amorphous Si3N4 with 4.3×10¹⁴ cm⁻² NH2 and 4.3×10¹⁴ cm⁻² NH, reaction [C2H3O2]* + Ru(tmm)(CO)3 → [C2H3O2]Ru(tmm)(CO)2* + CO (Ru(tmm)(CO)3 = tricarbonyl(trimethylenemethane)ruthenium) at a full inhibitor layer of acetic acid (bound by AcOH + NH2* → C2H3O2* + NH3; 4.3 per nm²), less one molecule per cell,, 1.16 nm² supercell, gas pressure 10 Pa by transition-state theory on HSE06-D3(BJ)//r2SCAN+rVV10 (remark: not checked against measurements; an unconfirmed saddle; its edge-sharing tetrahedra may be unusually reactive; one patch of a glass that a learned potential made; the slab has a lower form; with estimated vibrations) => log10 of the net rate per site in s⁻¹ at 150 °C, ignoring competing reactions -14.0, log10 of the net rate per site in s⁻¹ at 250 °C, ignoring competing reactions -11.3, log10 of the net rate per site in s⁻¹ at 350 °C, ignoring competing reactions -9.5
amorphous SiO2 surface with an OH density of 4.1 nm⁻², reaction Mo(CO)6 → Mo(CO)5* + CO at a full inhibitor layer of butanoic acid (bound by nPrCOOH + OH* → C4H7O2* + H2O; 3.4 per nm²), 1.45 nm² supercell, gas pressure 10 Pa by transition-state theory on rev-vdW-DF2//r2SCAN+rVV10 (remark: not checked against measurements; one patch of a glass that a learned potential made; the slab has a lower form; with estimated vibrations) => log10 of the net rate per site in s⁻¹ at 150 °C, ignoring competing reactions -15.3, log10 of the net rate per site in s⁻¹ at 250 °C, ignoring competing reactions -12.5, log10 of the net rate per site in s⁻¹ at 350 °C, ignoring competing reactions -10.5
Ru(0001) (clean surface), reaction HfCp(NMe2)3 → C11H22HfN3* + H* (by C-H scission; HfCp(NMe2)3 = (cyclopentadienyl)tris(dimethylamido)hafnium) at a full inhibitor layer of benzaldehyde (bound by benzaldehyde → C7H5O* + ½ H2; 2.5 per nm²), less one molecule per cell,, 1.57 nm² supercell, gas pressure 10 Pa by transition-state theory on r2SCAN+rVV10 (remark: not checked against measurements; an unconfirmed saddle; assumes that the H is carried off; with estimated vibrations) => log10 of the net rate per site in s⁻¹ at 150 °C, ignoring competing reactions 0.8, log10 of the net rate per site in s⁻¹ at 250 °C, ignoring competing reactions -0.7, log10 of the net rate per site in s⁻¹ at 350 °C, ignoring competing reactions -1.6